Computed values

1. Cd3ZnO4 (Pmn21), Cd vacancy, site 2a at 0 0.16 0: HSE transition level above valence band (+2/-1) 0.75 eV, transition level below conduction band (+2/-1) 0.55 eV, transition level above valence band (-1/-2) 0.90 eV, transition level below conduction band (-1/-2) 0.40 eV
2. LuNbO$_4$ (lutetium niobate) (P2/c), point defect O$_{\mathrm{i}}$: r2SCAN with HSE06 band edges transition level above valence band (+2/+1) 0.61 eV, transition level below conduction band (+2/+1) 4.36 eV, transition level above valence band (+1/0) 0.92 eV, transition level below conduction band (+1/0) 4.05 eV, transition level above valence band (0/-2) 2.53 eV, transition level below conduction band (0/-2) 2.44 eV
3. 2H-MoS2 (P63/mmc), C on S's site next to F on S's site: HSE (remark: at or just beyond a band edge in HSE06) transition level above valence band (+1/0) -0.05 eV, transition level below conduction band (+1/0) 1.49 eV, transition level above valence band (-2/-3) 1.48 eV, transition level below conduction band (-2/-3) -0.04 eV
4. germanium-I, N$_{\mathrm{Ge}}$-O$_{\mathrm{i}}$ pair: r²SCAN transition level above valence band (+1/0) 0.01 eV, transition level above valence band (0/-1) 0.19 eV